First-principles data

Crystal	Space group	Case	Functional	Remark	Adsorption energy of S by HSE06+D4 [eV]
As2PtSr2 (130)	No. 36	-	the study of adsorption in HSE06+D4 (starting from r2SCAN's structures)	-	-1.345
AsCuPtS2 (010)	No. 36	-	the study of adsorption in HSE06+D4 (starting from r2SCAN's structures)	-	0.62
Cu3Ga5Nd2 (103)	No. 115	-	the study of adsorption in HSE06+D4 (starting from r2SCAN's structures)	on one of two sides that nearly tie	-2.29
AlC4Ti3 (100)	No. 221	-	the study of adsorption in HSE06+D4 (starting from r2SCAN's structures)	-	-2.07
CuGa3Y (112)	No. 119	-	the study of adsorption in HSE06+D4 (starting from r2SCAN's structures)	-	-1.83
As3GeK5 (100)	No. 62	-	the study of adsorption in HSE06+D4 (starting from r2SCAN's structures)	-	-1.45
LiIrB	Fddd	(111) surface	the study of adsorption in HSE06+D4 (starting from r2SCAN's structures)	-	-2.74
luzonite Ga3AlAs4	P-43m	(100) surface	the study of adsorption in HSE06+D4 (starting from r2SCAN's structures)	-	-0.02
eta2-AlCu (010)	-	-	the study of adsorption in HSE06+D4 (starting from r2SCAN's structures)	-	-1.97
As3Cs5Ge (001)	No. 62	-	the study of adsorption in HSE06+D4 (starting from r2SCAN's structures)	-	-1.53
Al3As4Ga (100)	No. 215	-	the study of adsorption in HSE06+D4 (starting from r2SCAN's structures)	-	-0.40